formula & symmetry & system & theory & result \\
\hline
bismuth gallium sulfide Bi$_2$Ga$_4$S$_9$ & P2$_1$/m & spin-unpolarized & r²SCAN+rVV10 & enthalpy of formation -0.62 eV atom⁻¹ \\
Sc5ZrC4 & C2/m & - & r²SCAN & bulk modulus B 122 GPa \\
Lu-Ta-Bi compound Lu$_6$TaBi$_2$ & P$\bar{6}$2m & - & r²SCAN & net magnetic moment μ 0.00 μ_B/atom \\
CaBiTaO5 & P1 & (1-10) surface & r²SCAN & E$_{surf}$ 0.86 J m⁻² \\
scandium indium oxide Sc$_4$In$_2$O$_9$ & P$\bar{3}$c1 & F in an interstitial position (F$_\text{i}$) & r²SCAN & partial atomic volume of a single added F atom 3.1 Å^3; net cell magnetic moment change ΔM for one added F atom 1 Bohr magnetons \\
platinum tin oxide PtSn$_{11}$O$_{24}$ & Pmmm & - & r²SCAN & net magnetic moment μ 0.00 μ_B/atom \\
CuMnInSe3 & C2221 & - & r²SCAN+rVV10 & bulk modulus B 61 GPa \\
H1 Hf30 N24 Sc6 & P1 & spin-unpolarized & r²SCAN & enthalpy of formation -1.57 eV atom⁻¹ \\
Si2BP & I-42d & - & G₀W₀@r²SCAN & calculated E$_g$^dir (G0W0+SOC) 1.07 eV; smallest vertical gap minus band gap by single-shot GW including spin-orbit effects 0.00 eV \\
SrSn3O4 & P-62c & - & HSE06 & calculated minimum direct band gap 2.39 eV; volumetric mass density 5.78 g/cm³; formation energy ΔE$_{cp}$ relative to the most competing phases 81 meV/atom \\
strontium platinum silicide SrPtSi$_2$ & Cmcm & - & r²SCAN+rVV10 & modulus of rigidity 49 GPa; modulus of elasticity in tension 127 GPa \\
rubidium cadmium arsenide Rb$_2$Cd$_5$As$_4$ & Cmcm & - & r²SCAN & enthalpy of formation -0.41 eV atom⁻¹ \\